DFT results

With r²SCAN, we obtain for SmPd2Pb in Pmma an elastic shear modulus of 26 GPa and an elastic modulus of 70 GPa. With r²SCAN, we obtain for tetragonal CoPt₈ in I4/mmm a compression modulus of 260 GPa. Calculations on orthorhombic LaCoGe₂ in Cmcm with r²SCAN yield a magnetic moment of 0.0 μB/atom. Calculations on orthorhombic CaLa₃Ga₄ in Pmmn with r2SCAN+rVV10 yield a mass per unit volume of 5.63 g/cm³, an energy above the convex hull of competing phases of 26 meV per atom, a cohesive energy per atom of 4.03 eV per atom and a density of states at the Fermi level of 0.66 per eV per atom. With r²SCAN, we obtain for a (100)-oriented surface of tetragonal Li₂CuGeS₄ in I4̄2m a WF of 4.5 eV. Calculations on Tl2Te in P-3m1 with HSE06 yield a calculated E_g^dir of 1.17 eV and a calculated fundamental gap including spin–orbit effects of 0.00 eV. With r²SCAN, we obtain for hexagonal Hf₂Se in P6₃/mmc a calculated energy band gap of 0.0 eV. Calculations on a (001)-oriented surface of monoclinic Sc₅Te₈ in C2/m with r2SCAN+rVV10 yield a surface energy σ of 0.6 J/m². With r²SCAN, we obtain for a (112̄0)-oriented surface of rhombohedral Y₂Zn₁₆Al in R3m a surface energy σ of 1.2 J/m². Calculations on tetragonal AgAlSiTe₄ in I4̄ with r2SCAN+rVV10 yield a mass per unit volume of 5.11 g/cm³, an energy above the convex hull of competing phases of 13 meV per atom and a cohesive energy per atom of 3.36 eV per atom. Calculations on CsMg2Rh8Ge2As3 in P4/mmm with r²SCAN yield a V/N of 17 A^3/atom. Calculations on Ni6IrPd in Fm-3m with r²SCAN yield a V/N of 12 A^3/atom. With PBEsol, we obtain for monoclinic PtGe₃O₈ in C2/m an elastic shear modulus of 117 GPa and an elastic modulus of 301 GPa. With r²SCAN, we obtain for a (110)-oriented surface of cubic ordered Mg₀.₂₅Zn₀.₇₅Te in P4̄3m a surface energy σ of 0.3 J/m². Calculations on a (011)-oriented surface of monoclinic Co₂OsGe₄Te₂ in P2₁/c (spin polarization neglected) with r²SCAN yield a surface energy σ of 1.0 J/m². Calculations on tetragonal Ba₁₀Bi₄O₃ in I4/mmm with r2SCAN+rVV10 yield a mass per unit volume of 6.52 g/cm³, an energy above the convex hull of competing phases of 20 meV per atom, a cohesive energy per atom of 4.15 eV per atom and a density of states at the Fermi level of 0.44 per eV per atom.